Simulation summary

sellaite (magnesium fluoride), Mo atom occupying a Mg lattice site | HSE06 | r_min(Mo–F), charge state q = 0: 2.08 Å | magnitude of the Mo displacement from its lattice site for defect charge 0: 0.00 Å | r_min(Mo–F), charge state q = -2: 2.10 Å | magnitude of the Mo displacement from its lattice site for defect charge -2: 0.81 Å